## VZrO₄ [P2/c]
Boltzmann equation in r2SCAN+U results
off-diagonal share of the phonon thermal conductivity at 600 K in an r2SCAN+U BTE calculation: 17.67 %
mean fractional linewidth ⟨Γ/ω⟩ at T = 600 K from the r2SCAN+U phonon Boltzmann equation: 3.99 %

## Fe₂Sr₃O₅ [Immm]
Boltzmann equation in r2SCAN+U results
off-diagonal share of the phonon thermal conductivity at 600 K in an r2SCAN+U BTE calculation: 20.78 %
mean fractional linewidth ⟨Γ/ω⟩ at T = 600 K from the r2SCAN+U phonon Boltzmann equation: 6.81 %

## Ni₄MgO₈ [R-3m]
Boltzmann equation in r2SCAN+U results
off-diagonal share of the phonon thermal conductivity at 600 K in an r2SCAN+U BTE calculation: 4.20 %
mean fractional linewidth ⟨Γ/ω⟩ at T = 600 K from the r2SCAN+U phonon Boltzmann equation: 1.49 %

## VMgO₃ [Cmcm]
Boltzmann equation in r2SCAN+U results
off-diagonal share of the phonon thermal conductivity at 600 K in an r2SCAN+U BTE calculation: 9.48 %
mean fractional linewidth ⟨Γ/ω⟩ at T = 600 K from the r2SCAN+U phonon Boltzmann equation: 3.98 %